Simulation summary

product complex for the gas-phase ligand-exchange reaction SiF₂(CH₂CH₃)₂ + Zn(C₂H₅)₂ → SiF(CH₂CH₃)₃ + Zn(C₂H₅)F, total electron spin 0 by PBE0-D3(BJ)//ωB97X-D3(BJ) (remark: not checked against measurements) -> 298 K enthalpy referenced to the isolated reactants 0.6 kJ mol⁻¹
Cl(ads) on NiSi(111) with Ni/Si termination and 2.6 H(ads) per nm² already present, A = 1.16 nm² by RPBE//rev-vdW-DF2 (remark: the same calculation in rev-vdW-DF2 missed its lab check on clean surfaces; the layer rearranges into a higher form than its reference, and a lower one may exist) -> E_ad (negative = bound) -3.03 eV, change in adsorption energy relative to the clean surface (positive = weaker binding) 0.42 eV
a-InGaZnO₄ surface at a coverage of 6.9 OH/nm², band of the bend of OH bonded to Al and In (the higher in wavenumber of 2 such; one mode per cell) at the reacting site before the step O-AlCl2* + H2O → O-AlCl(OH)* + HCl (earlier: AlCl3 monomer binds at O-H and loses Cl as HCl), simulation cell of 1.2 nm² by r²SCAN+rVV10 (remark: not checked against measurements; one small patch, and a learned potential made the glass) -> IR band intensity per simulation cell (electric field along the surface normal) 6.2 km/mol
β-trisilicon tetranitride, Bi_Si center, charge 0, spin 1/2, about Cs symmetry, nucleus: Si with 4 N at 1.67 to 1.75 Å, 1.67 Å from the atom with the most spin, mean of 2 alike by HSE06 (remark: this charge is never the stable one) -> N↑ − N↓ in the atom's Voronoi cell 0.005 electrons, N_s↑ − N_s↓ in the atom's PAW sphere -0.001 electrons, integrated d spin density inside the atomic PAW sphere 0.003 electrons
NbN (P-6m2), Ga migration by the vacancy mechanism, on N's site, paired with a vacancy of N by r²SCAN (remark: this method missed its lab check) -> Q at fixed vacancy concentration 2.96 eV
amorphous In-Zn oxide (In:Zn = 1:1), Zn atom (neighbours O at 1.95, 1.95 and 2.08 Å; H at 1.61 Å; nearest metal Zn at 2.72 Å; 1.61 Å from the defect) at interstitial H (charge -1; as H on metal; nearest metals Zn at 1.6 Å, Zn at 1.6 Å, In at 2.9 Å, In at 2.9 Å and In at 3.2 Å) by HSE06 ΔSCF on r²SCAN geometries (remark: not checked against measurements; a learned potential made the glass; usually not the lowest form at this charge; includes a lasting rearrangement of the glass; without the cell's charged background, about 0.2 eV higher per unit of positive charge) -> Zn 2p core-level binding energy shift relative to the Zn average in the defect-free film 0.11 eV
vanadium(III) nitride (P6̄m2), K_V center by RPBE on r²SCAN geometries (remark: not checked against measurements; a structure wasn't relaxed in its final electronic state) -> heat of solution of potassium (references: bulk K and bulk V) 9.66 eV
chlorinated monoclinic HfO2(-111), with 2.3 terminal Cl and 6.9 bridging Cl per nm², recoil ejection of O from the surface, kick 50° from the outward normal at a random open azimuth to the O atom, which has 3 O-Hf bonds to the surface and lies 2.20 Å below the highest atom, 1.31 nm² cell at 0 K, one trajectory after a recoil of 14.02 eV by r²SCAN molecular dynamics (remark: may be off, as the trajectory didn't conserve energy well) -> ΔE_pot at 6.41 fs 2.36 eV, ΔE_pot at 12.99 fs 6.08 eV, ΔE_pot at 22.59 fs 8.86 eV, ΔE_pot at 36 fs 9.58 eV, ΔE_pot at 49.25 fs 10.50 eV, ΔE_pot at 69.83 fs 10.57 eV
bixbyite diindium trioxide, N_O–Vac_In, charge +1, spin 1/2, on the In site with 6 O at a mean 2.19 Å, about C1 symmetry, nucleus: In with 5 O at 2.08 to 2.22 Å, 3.43 Å from the atom with the most spin by PBEsol on HSE06 geometries (remark: this charge is never the stable one; the sign means little, as η is near 1) -> indium-115 quadrupole coupling constant eQV_zz/h 136 MHz
gaseous MgCp2(OH2)⁺, doublet, cation of: aquabis(cyclopentadienyl)magnesium by ωB97X-D3(BJ) -> highest Hirshfeld spin population on one cyclopentadienyl ligand 0.82, Hirshfeld spin density on the aqua ligand 0.01
pristine InP (110) facet, Cl atom (bonded to In of the surface) of reacted Si2Cl6 (split into Cl5Si2 (on P) and Cl (on In)), adsorbate coverage of 0.68 per nm² by r²SCAN ΔSCF on r²SCAN+rVV10 geometries (remark: not checked against measurements; other products may be lower) -> ΔBE(Cl 2p3/2) vs. Cl bonded to Si in Si₂Cl₆(g) -3.83 eV, initial-state contribution to the chlorine 2p3/2 chemical shift from chlorine bonded to silicon in Si₂Cl₆ vapour -1.94 eV, final-state component ΔE_final of the Cl 2p3/2 shift from Cl bonded to Si in Si₂Cl₆ gas -1.89 eV
RhSi (Pnma), free-standing 0.46 nm thick (010) film, 3 atomic layers by PBEsol on rescaled r²SCAN geometries (remark: functionals differ widely on its moments) -> max. site magnetic moment 0.00 μ_B